We ran transition-state theory on RPBE with r2SCAN+rVV10's prefactor on a single molybdenum adatom on Ta(110) whose surface layer is a quarter Ir (remark: not checked against measurements; the added element's arrangement is assumed; the prefactor is assumed, and may be tenfold off) and found that its per-path rate constant for adatom exchange with a surface atom at 25 °C is 1.1e-07 s⁻¹, its per-path rate constant for adatom exchange with a surface atom at 100 °C is 0.0010 s⁻¹, its per-path rate constant for adatom exchange with a surface atom at 250 °C is 36 s⁻¹ and its per-path rate constant for adatom exchange with a surface atom at 400 °C is 12000 s⁻¹.
When interstitial F next to interstitial O in zinc-blende SiGe in F-43m (an ordered alloy, in its lowest form at each charge) is calculated with DFT-HSE06 (remark: not checked against measurements), the P_min (q = +1, E_F at VBM), lowest principal value of the elastic dipole tensor P_ij (P > 0 for expansion) is 7.2 eV, the intermediate principal component of the defect elastic dipole in charge state +1, Fermi energy at the valence-band maximum, positive for a defect that expands the host is 13.3 eV and the largest principal value of the elastic dipole tensor in charge state +1 with the Fermi level at the VBM (positive for lattice expansion) is 16.8 eV.
We ran ωB97M(2)//PBE0-D3(BJ) on the gas-phase reaction TeH(NEtMe) → TeH + NEtMe (remark: not checked against measurements; spin-orbit coupling is treated only roughly) and found that its BDE_298 is 174.0 kJ mol⁻¹.
We ran transition-state theory on r2SCAN+rVV10 on the reaction SiMe2(nBu)(NMe2) → C8H20NSi* + H* (by C-H scission; SiMe2(nBu)(NMe2) = butyl(dimethylamino)dimethylsilane) on clean W(110) surface (A = 1.13 nm², P = 10 Pa) (remark: this method missed its lab check on sticking probabilities; crowded by its periodic images) and found that its log10 of the site-normalized net reaction rate in s⁻¹ at 150 °C, with competing channels neglected is 4.3, its log10 of the site-normalized net reaction rate in s⁻¹ at 250 °C, with competing channels neglected is 4.3, its log10 of the site-normalized net reaction rate in s⁻¹ at 350 °C, with competing channels neglected is 4.2 and its log10 of the site-normalized net reaction rate in s⁻¹ at 450 °C, with competing channels neglected is 4.2.
When the gas-phase dissociative electron attachment e⁻ + TaS → Ta⁻ + S is calculated with r2SCAN-D4//ωB97X-D3(BJ) (remark: not checked against measurements; includes a large, rough spin-orbit shift; a ground state's spin is unsure; an atom's spin-orbit lowering may be too small), the 0 K thermochemical threshold energy is 5.34 eV.
When MoCl5/RuAl(110), clean surface (molecular adsorption, coverage 1.00 nm⁻²) is calculated with rev-vdW-DF2 (remark: at best metastable, as a reacted form is lower in r2SCAN+rVV10), the shortest Mo-Al bond length between adsorbate and surface is 2.56 Å.
We ran DFT-r2SCAN on an O atom (bonded to 1 In and 2 Ga; 2.90 Å from the defect) at an O vacancy holding one H (charge +1; as H on metal; the missing O was bonded to 2 In and 1 Ga; nearest metals Ga at 1.8 Å, In at 2.3 Å, In at 2.4 Å, Ga at 3.3 Å and In at 3.4 Å) in low-density a-InGaZnO4 model with ρ = 5.24 g·cm⁻³ (remark: not checked against measurements; a learned potential made the glass; without the cell's charged background, about 0.2 eV higher per unit of positive charge; with the core hole its sign may differ) and found that its O 1s BE shift (initial state only) vs. mean O BE of the defect-free film is -0.02 eV and its change in the atom's initial-state O 1s binding energy on introducing the defect is -0.12 eV.
We ran DFT-r2SCAN on Sr-substituted polar orthorhombic ZrO2 with Sr on 3.12% of cation sites and 1.56% of the O sites vacant to compensate it (biaxially strained (+2%) (001) film, one Zr31SrO63 special quasi-random supercell, monodomain state, direction 1 the long axis and direction 3 the polar axis, with P measured from fluorite) (remark: not checked against measurements) and found that its elastic constant C44 is 75 GPa, its elastic constant C55 is 50 GPa and its elastic constant C66 is 84 GPa.
We ran ωB97X-D3(BJ) on the pre-reaction complex of the gas-phase ligand exchange MoF5 + SiH2Cl2 → MoClF4 + SiH2ClF (S = 1/2) and found that its relative entropy at 298 K and 1 bar (vs. separated reactants) is -160.4 J/(mol K), its q_Hirshfeld (first reactant fragment) is -0.17 e and its net spin population on the first reactant fragment is 0.99.
When the conversion of HF and Al(OH)2(SbH2)(H2O) to AlF(OH)2(H2O) and SbH3 in an aqueous medium (1 M undissociated species in pure water, implicit solvent only) is calculated with ωB97M-V/C-PCM//B3LYP-D4 (remark: checked against only a few measurements), the free-energy change ΔG from reactants to products at 25 °C is -139.2 kJ mol⁻¹.
When substitutional hafnium on the titanium site in rutile titanium dioxide (Δμ_i = 0 for all elements, relative to the elemental phases) is calculated with DFT-HSE06 (remark: a hybrid suits this metal reservoir poorly; not checked against measurements), the E_form (E_F at midgap) is -0.99 eV, the equilibrium charge state for a mid-gap Fermi level is 0.00 e and the E_f(q = 0, E_F = E_VBM) is -0.99 eV.
We ran LAK + Landauer transport on C interstitial at the asymmetric Σ33 (-2 -13 5)/(-3 -3 2) grain boundary in bcc Mo (misorientation angle 33.6°) (76 sites prescreened with a machine-learned potential, this one at rank 56 from the most stable, 0.72 solute atoms per square nanometre) (remark: the same calculation in r2SCAN missed its lab check on pure metals' clean boundaries) and found that its RA_doped − RA_clean is 0.041 fΩ m², its area-specific resistance is 0.928 fΩ m², its electron reflection coefficient R (mean), (-2 -13 5) side incidence is 52.4 %, its electron reflection coefficient R (mean), (-3 -3 2) side incidence is 51.9 % and its Landauer–Büttiker conductance per unit area is 0.5617 ×10¹⁵ S/m².
When Sb on B's site in zinc-blende BP in F-43m (in the growth that favours it most, with chemical potentials relative to the elements of 0 eV for Sb and -0.96 eV for B) is calculated with r2SCAN with HSE06 band edges (remark: not converged with the cell's size; not checked against measurements), the E_f(q = +1, E_F = E_VBM) is 4.62 eV and the E_f(q = 0, E_F = E_VBM) is 6.16 eV.
We ran HSE06-D3(BJ)//r2SCAN+rVV10 on MoO2Cl2 adsorbed on a full inhibitor layer of methanesulfonic acid (bound by MeSO3H + NH2* → CH3SO3* + NH3; 3.4 per nm²), less one molecule per cell, on amorphous Si3N4 with surface densities of 4.3 NH2 and 4.3 NH per nm² (in-plane cell area 1.16 nm²) (remark: not checked against measurements; one patch of a glass that a learned potential made; the slab has a lower form) and found that its molecular ΔE_ads (negative for binding) is -1.21 eV.
We ran DFT-HSE06 on the Cl_O defect in a-Ga-Zn-O (Ga/Zn = 1/5) (on O site, pre-defect bond distances 1.84 Å to Ga and 1.96/2.06/2.15 Å to Zn) (remark: a learned potential made the glass; not checked against measurements; one site in one model) and found that its reaction energy ΔE for V_O (charge 0) + ½Cl2 → filled site (charge +1) with E_F at the conduction band minimum (negative if favourable) is -1.49 eV and its reaction energy ΔE for V_O (charge +2) + ½Cl2 → filled site (charge +1) with E_F at the conduction band minimum (negative if favourable) is -3.18 eV.
We ran optB86b-vdW on r2SCAN geometries on substitutional germanium on the silicon site in nickel monosilicide (NiSi) in Pnma (remark: not checked against measurements) and found that its Ge impurity formation energy, referenced to bulk Ge and bulk Si is 0.43 eV.
We ran scalar-relativistic CCSD(T) on a single gas-phase pair of neutral Ca atoms (different orbitals for different spins, lowest state found) (remark: unlike r2SCAN's) and found that its net unpaired electron count at an internuclear distance of 0.35 Å is 0.00.
We ran optB88-vdW//rev-vdW-DF2 on SiI2N(CH3)2* dissociation to N(CH3)2* and SiI2* on the silicon-terminated hexagonal MoSi2(10-11) surface (remark: not checked against measurements; the surface itself rearranges) and found that its reaction energy at infinite separation of the adsorbed species is -0.37 eV.
When clean, flat V-terminated C40-VSi2(10-10) surface (slab cut with (Si) as the second layer, 0.64 Å beneath the top one, primitive surface mesh) is calculated with DFT-r2SCAN, the top interlayer relaxation Δd_12 (negative = contraction) is -38.9 %.
We ran LC-ωPBE-D3(BJ)/SMD//B3LYP-D4 on the aqueous cleavage of the Ga-O bond of GaF2(H2O)-OGa(OH)2(H2O) (a cluster model of Ga2O3) by HF with H3O⁺ (3 further explicit waters, etchant at 1 mol/L, its parts already together, a path on which the metal first binds the new group) (remark: this method missed its lab check; the change with temperature is unreliable; the metal has fewer neighbors than in many solids, so may react far more easily than its film; the metal may hold too few waters; ωB97M-V's barriers on metals are below measured ones; forms with a further bridge, which can be much lower, were left out) and found that its common logarithm of the transition-state theory (TST) rate per bond per second with 1 molar pre-associated etchant at 80 °C is 7.8.
We ran scalar-relativistic r2SCAN on an isolated pair of neutral Te and Cs atoms (lowest electronic state found, positive if the Cs end is positive) and found that its permanent dipole moment (PDM) at R = 2.4 Å is 6.27 D, its permanent dipole moment (PDM) at R = 2.6 Å is 7.45 D and its permanent dipole moment (PDM) at R = 2.8 Å is 8.52 D.
We ran DFT-r2SCAN on interstitial C at the asymmetric 64° grain boundary (8 -9 1 12)/(3 2 -5 -18) in hcp Ru (site ranked 3 of 106 from the most stable by a learned potential, 0.8 solute atoms per nm²) (remark: not checked against measurements) and found that its segregation energy, E_seg = E(segregated) − E(most stable site in bulk Ru) is -1.63 eV.
We ran HSE06 on r2SCAN geometries on an In atom (bonded to 5 O; 3.72 Å from the defect) at an O vacancy holding one H (charge -1; as H on metal; the missing O was bonded to 1 In and 2 Ga; nearest metals In at 1.5 Å, Ga at 1.7 Å, Ga at 2.7 Å, Ga at 3.5 Å and In at 3.7 Å) in a-InGaO (In:Ga = 1:1) (remark: such values missed their lab check, which had only other elements; a learned potential made the glass; metals trap two of the electrons, and in HSE06 such forms are almost never as stable as charge +1) and found that its ¹¹⁵In NQCC (C_Q) is 158 MHz.
When gaseous (SiH3)2O (name: disiloxane) is calculated with binary-encounter-Bethe (BEB) theory on Hartree-Fock orbitals with an ωB97M-V threshold (remark: not checked against measurements), the total electron-impact ionization cross section at the peak is 9.23 Å² and the electron energy at the peak of the ionisation cross section is 70 eV.
When loss of O⁻ from gaseous VOBr⁻ to give VBr is calculated with ωB97M-V//ωB97X-D3(BJ) (remark: not checked against measurements; unsure, as CCSD(T) disagrees), the dissociation energy at 0 K is 6.57 eV.
We ran r2SCAN+rVV10//rev-vdW-DF2 on SiH3SiH2(ads) → SiH3(ads) + SiH2(ads) on Mo3Si(110) with Si termination (remark: not checked against measurements; an adsorbate has partly split) and found that its reaction energy at infinite separation of the adsorbed species is -0.28 eV.
When a 3-atom Mo cluster on bare α-Al2O3(0001) (lowest form found, unreacted with the surface) is calculated with rev-vdW-DF2 (remark: the same calculation in r2SCAN+rVV10 missed its lab check; the flat form isn't level), the E_b = [n E_adatom/slab − E_cluster/slab − (n − 1) E_slab]/n is 2.40 eV, the single-atom removal energy, referenced to an isolated adatom on the surface is 3.53 eV, the formation energy per atom relative to the bulk metal is 2.78 eV and the cohesive energy per atom of the adsorbed cluster, including its bonding to the surface, vs. free atoms (positive = bound) is 3.98 eV.
We ran r2SCAN+rVV10 on the reaction O-H* + Hf(NEtMe)4 → O-Hf(NEtMe)3* + HNEtMe (Hf(NEtMe)4 = tetrakis(ethylmethylamido)hafnium) at a full inhibitor layer of aniline (bound by aniline + OH* → C6H6N* + H2O; 4.2 per nm²), less one molecule per cell, on OH-terminated amorphous HfO2 (6.7 OH nm⁻²) (in-plane cell area 1.19 nm²) (remark: a surface atom is drawn up, over an unknown barrier; an unconfirmed saddle; one patch of a glass that a learned potential made) and found that its q_B(reacting O, TS) from Bader charge analysis is -1.24 e, its q_B(reacting H, TS) from Bader charge analysis is 0.55 e, its q_B(reacting Hf, TS) from Bader charge analysis is 2.40 e and its q_B(reacting N, TS) from Bader charge analysis is -1.24 e.
We ran DFT (LDA) on layered hexagonal (held flat) AlN with Y on 16.7% of the cation sites (clamped to the wurtzite phase's (0001) plane at +2% biaxial strain, one quasi-random Al40Y8N48 cell) (remark: not checked against measurements) and found that its a-axis lattice constant is 3.270 Å and its c lattice parameter is 4.468 Å.
When V_O + N near the interface of a-Al2O3 on a-InGaZnO4 (distance from interface 2 into the amorphous InGaZnO4: 2.5 Å) is calculated with DFT-HSE06 (remark: one site in one model; this method missed its lab check), the 14N isotropic hyperfine interaction at the main spin-bearing atom, charge state +2 is 44.2 MHz.
When the bcc Mo(110) / Nb-terminated A15 Nb3Al(001) junction (from bottom to top, 12:3 cell coincidence, strain no more than 2.6%, close-packed rows aligned) is calculated with RPBE (remark: the same calculation in r2SCAN missed its lab check; an idealized interface), the W_adh, Nb3Al on Mo is 4.28 J/m^2.
We ran DFT-HSE06 on fluorine substituting for oxygen in amorphous indium gallium zinc oxide (In:Ga:Zn = 4:2:3) (first shell of the O site before the defect is introduced: Ga at 1.85 Å, In at 2.09 and 2.14 Å) (remark: a learned potential made the glass; not checked against measurements; one site in one model) and found that its E_c − ε(+/-) is -0.68 eV.